| Compound | Case | Method | Remark | Standard potential E° vs. SHE [V] |
|---|---|---|---|---|
| the aqueous half-reaction [Ru(OH)3(H2O)3]⁺ + e⁻ ⇌ [Ru(OH)3(H2O)3] | - | PBE0-D3(BJ)/SMD//B3LYP-D4 with no outer waters and a literature proton hydration energy | the same calculation in ωB97M-V/SMD missed its lab check; the method's mean absolute error on like measurements is 0.38 V | 0.31 |
| the aqueous half-reaction [Te(OH)6] + 2 H⁺ + 2 e⁻ ⇌ [TeO(OH)2(H2O)] + 2 H2O | - | LC-ωPBE-D3(BJ)/SMD//B3LYP-D4 with no outer waters | the same calculation in ωB97M-V/SMD missed its lab check; the method's mean absolute error on like measurements is 0.44 V | 0.95 |
| aqueous half-reaction [SeO3(OH)]⁻ + 2 H⁺ + 2 e⁻ ⇌ [SeO2(OH)]⁻ + H2O | - | ωB97M-V/SMD//B3LYP-D4 with 12 explicit outer waters | the method's mean absolute error on like measurements is 0.19 V | 0.89 |
| aqueous half-reaction [RuO2F(OH)2]⁻ + H2O + 2 H⁺ + 2 e⁻ ⇌ [RuF(OH)4(H2O)]⁻ | - | ωB97M-V/SMD//B3LYP-D4 with no outer waters | this method missed its lab check; the method's mean absolute error on like measurements is 0.49 V; a closed shell was kept, though an open one is lower | 1.21 |
| aqueous half-reaction [CrO2F2(OH)]⁻ + H2O + 3 H⁺ + 3 e⁻ ⇌ [CrF2(OH)2(H2O)2]⁻ | - | ωB97M-V/SMD//B3LYP-D4 with no outer waters | this method missed its lab check; the method's mean absolute error on like measurements is 0.49 V | 1.60 |
| aqueous half-reaction [Ce(SO4)2(H2O)5] + H2O + e⁻ ⇌ [Ce(SO4)2(H2O)6]⁻ | ligand, in any protonation state: sulfate | ωB97M-V/C-PCM//B3LYP-D4 with no outer waters and a literature proton hydration energy | the same calculation in ωB97M-V/SMD missed its lab check | 1.94 |
| the aqueous half-reaction [SnCl2(OH)3(H2O)]⁻ + 2 H⁺ + 2 e⁻ ⇌ [SnCl2(OH)]⁻ + 3 H2O | - | ωB97M-V/C-PCM//B3LYP-D4 with no outer waters | the same calculation in ωB97M-V/SMD missed its lab check | 0.40 |
| aqueous half-reaction [VOCl2(OH)(H2O)2] + H⁺ + e⁻ ⇌ [VOCl2(H2O)3] | - | r²SCAN-D4/SMD//B3LYP-D4 with 12 explicit outer waters | the method's mean absolute error on like measurements is 0.30 V; a species may have a lower form | 0.75 |